At the HSE level, the Sr2SbSnP (010) surface (P2_1/m) (13.2 Å thick film) shows a surface energy of 0.60 J/m2.

According to PET-OMat-S (machine-learned potential), the (11-20) surface of BaCuSb (P63/mmc) (9.1 Å film) has a surface energy of 0.59 J/m2.

At the GGA-PBEsol level, the Zr2TiGa2 (101) surface (P4/mbm) (8.3 Å thick film) shows a surface energy of 2.16 J/m2.

According to GGA-PBEsol, the CsKS (100) surface (P4/nmm) (10.1 Å thick film) has a surface energy of 0.23 J/m2.

According to r²SCAN, the IrNi (100) surface (I4_1/amd) (7.3 Å thick film) has a surface energy of 2.85 J/m2.

According to HSE, the TiPd5Cu2 (100) surface (I4/mmm) (9.8 Å thick film) (remark: doubtful: it includes the strain energy of another functional's geometry) has a surface energy of 1.64 J/m2.

According to vdW-DF3-opt1, the (100) surface of Pd5Au2Zn2 (C2/m) (11.2 Å film) (remark: doubtful: it includes the strain energy of another functional's geometry) has a surface energy of 1.68 J/m2.

At the SevenNet-0 (machine-learned potential) level, the La4Cu2O (100) surface (I4/mmm) (4.9 Å thick film) shows a surface energy of 0.54 J/m2.

At the HSEsol level, the Ba5AgZn4 (110) surface (P4/mmm) (11.3 Å thick film) (remark: doubtful: it includes the strain energy of another functional's geometry) shows a surface energy of 0.47 J/m2.

At the HSE level, the Rb2HOBr (010) surface (P2_1/m) (8.8 Å thick film) shows a surface energy of 0.20 J/m2.

At the vdW-DF3-opt2 level, the La5RuTe4 (001) surface (I4/m) (6.4 Å thick film) (remark: doubtful: it includes the strain energy of another functional's geometry) shows a surface energy of 0.58 J/m2.

According to r2SCAN+SOC, the (110) surface of MgHfCuZn (F-43m) (6.7 Å film) (remark: doubtful: it includes the strain energy of another functional's geometry) has a surface energy of 1.62 J/m2.

At the r²SCAN level, the HfCoAl2 (001) surface (Cmcm) (16.5 Å thick film) shows a surface energy of 2.16 J/m2.

According to GGA-PBEsol, the LaIrGe2Si (100) surface (I4mm) (8.8 Å thick film) has a surface energy of 1.24 J/m2.

At the r2SCAN+rVV10+SOC level, the LaRuZn (10-10) surface (P-62m) (6.0 Å thick film) shows a surface energy of 1.35 J/m2.

At the HSE level, the (100) surface of LaMn2SiN (Cmcm) (5.7 Å film) (remark: not the ground state; doubtful: it includes the strain energy of another functional's geometry) shows a surface energy of 1.55 J/m2.